Computed values

Within r2SCAN, Al6P5As (space group P-4m2) (uniaxial strain ε = -0.8% along [001]) is found to have a calculated band gap of 1.80 eV.
Within optPBE-vdW, chalcopyrite zinc tin antimonide (+3.6% biaxial strain in (001), no Poisson relaxation) (remark: without LO-TO splitting) is found to have a highest optical phonon frequency at Γ of 165 cm⁻¹.